Q: What does r²SCAN give for pyrochlore Ru₂Cd₂O₇?
A: The bulk-to-shear modulus ratio is 2.02, the longitudinal speed of sound is 6.61 km s⁻¹, the transverse sound velocity is 3.61 km s⁻¹, the Debye-averaged speed of sound is 4.02 km s⁻¹, the θD is 526 K and the minimum lattice thermal conductivity is 1.5 W/m-K.

Q: What does r²SCAN give for hexagonal YbPd₂Al₃ intermetallic [P6/mmm] (remark: metallic, and in good metals electrons carry most of the heat)?
A: The bulk-to-shear modulus ratio is 1.97, the longitudinal speed of sound is 5.07 km s⁻¹, the transverse sound velocity is 2.79 km s⁻¹, the Debye-averaged speed of sound is 3.11 km s⁻¹, the θD is 356 K and the minimum lattice thermal conductivity is 0.88 W/m-K.

Q: What does r²SCAN give for tetragonal calcium palladium gold nitride Ca₂PdAuN [P4/mmm] (remark: metallic, and in good metals electrons carry most of the heat)?
A: The bulk-to-shear modulus ratio is 1.97, the longitudinal speed of sound is 4.42 km s⁻¹, the transverse sound velocity is 2.43 km s⁻¹, the Debye-averaged speed of sound is 2.71 km s⁻¹, the θD is 303 K and the minimum lattice thermal conductivity is 0.73 W/m-K.

Q: What does r²SCAN give for hexagonal magnesium rhodium phosphide MgRhP [P6̄2m] (remark: metallic, and in good metals electrons carry most of the heat)?
A: The bulk-to-shear modulus ratio is 2.16, the longitudinal speed of sound is 6.36 km s⁻¹, the transverse sound velocity is 3.40 km s⁻¹, the Debye-averaged speed of sound is 3.80 km s⁻¹, the θD is 464 K and the minimum lattice thermal conductivity is 1.2 W/m-K.

Task: estimate the r²SCAN result for tetragonal La₂PdAl₇ intermetallic [I4₁md] (remark: metallic, and in good metals electrons carry most of the heat).
Answer: bulk-to-shear modulus ratio 1.65, longitudinal speed of sound 5.67 km s⁻¹, transverse sound velocity 3.28 km s⁻¹, Debye-averaged speed of sound 3.64 km s⁻¹, θD 395 K and minimum lattice thermal conductivity 0.90 W/m-K

Task: estimate the r²SCAN result for tetragonal Al₂Ir₂Mn₂TaHf [P4̄m2] (remark: metallic, and in good metals electrons carry most of the heat).
Answer: bulk-to-shear modulus ratio 2.80, longitudinal speed of sound 4.60 km s⁻¹, transverse sound velocity 2.26 km s⁻¹, Debye-averaged speed of sound 2.54 km s⁻¹, θD 304 K and minimum lattice thermal conductivity 0.82 W/m-K

Q: What does r²SCAN give for garnet-type In₂Sr₃Ge₃O₁₂?
A: The bulk-to-shear modulus ratio is 2.06, the longitudinal speed of sound is 6.10 km s⁻¹, the transverse sound velocity is 3.31 km s⁻¹, the Debye-averaged speed of sound is 3.69 km s⁻¹, the θD is 463 K and the minimum lattice thermal conductivity is 1.3 W/m-K.

Task: estimate the r²SCAN result for hexagonal lithium cobalt phosphide Li₂Co₁₂P₇ [P6̄] (remark: metallic, and in good metals electrons carry most of the heat).
Answer: bulk-to-shear modulus ratio 2.03, longitudinal speed of sound 6.91 km s⁻¹, transverse sound velocity 3.77 km s⁻¹, Debye-averaged speed of sound 4.20 km s⁻¹, θD 562 K and minimum lattice thermal conductivity 1.6 W/m-K

Q: What does r²SCAN give for tetragonal lanthanum iridium oxide La₂IrO₅ [I4/m] (remark: metallic, and in good metals electrons carry most of the heat)?
A: The bulk-to-shear modulus ratio is 2.21, the longitudinal speed of sound is 5.34 km s⁻¹, the transverse sound velocity is 2.84 km s⁻¹, the Debye-averaged speed of sound is 3.17 km s⁻¹, the θD is 383 K and the minimum lattice thermal conductivity is 1.0 W/m-K.

Q: What does r²SCAN give for cubic ScCoPdIn intermetallic [F4̄3m] (remark: metallic, and in good metals electrons carry most of the heat)?
A: The bulk-to-shear modulus ratio is 1.99, the longitudinal speed of sound is 4.99 km s⁻¹, the transverse sound velocity is 2.74 km s⁻¹, the Debye-averaged speed of sound is 3.05 km s⁻¹, the θD is 357 K and the minimum lattice thermal conductivity is 0.90 W/m-K.

Task: estimate the r²SCAN result for tetragonal terbium manganese germanide TbMn₂Ge₂ [I4/mmm] (remark: metallic, and in good metals electrons carry most of the heat).
Answer: bulk-to-shear modulus ratio 1.64, longitudinal speed of sound 4.53 km s⁻¹, transverse sound velocity 2.63 km s⁻¹, Debye-averaged speed of sound 2.92 km s⁻¹, θD 331 K and minimum lattice thermal conductivity 0.79 W/m-K

Task: estimate the r²SCAN result for cubic GdCu₄In intermetallic [F4̄3m] (remark: metallic, and in good metals electrons carry most of the heat).
Answer: bulk-to-shear modulus ratio 2.08, longitudinal speed of sound 4.47 km s⁻¹, transverse sound velocity 2.42 km s⁻¹, Debye-averaged speed of sound 2.70 km s⁻¹, θD 321 K and minimum lattice thermal conductivity 0.83 W/m-K